First-principles data

DFT (PBEsol) run on interfacial N at coincident Mo(001)/TiN(001), one solute atom per 0.79 nm², matched at 8:9 surface cells, rotated by 45°, TiN strained by -0.7% and -0.7% (remark: not checked against measurements; an idealized interface, with no sites tried inside the TiN; this functional has a lower form) finished: E_seg,min (from a bulk Mo interstitial site, negative if bound) = -1.67 eV